Computed values

When Li₂Th(CN₂)₃ (P6₃22, hexagonal) (window: 80 400) is calculated with PBEsol, the strongest Raman line between 80 and 400 cm⁻¹ is 264 cm⁻¹, the scattering efficiency of the strongest Raman line between 80 and 400 cm⁻¹ is 384.9 10⁻⁹ per cm and steradian, the scattering efficiency of all the Raman lines between 80 and 400 cm⁻¹, longitudinal ones aside is 889.5 10⁻⁹ per cm and steradian, the share of the strongest Raman line between 80 and 400 cm⁻¹ in the spectrum's area is 29 % and the highest vibration at Γ, without the longitudinal shift is 2207 cm⁻¹.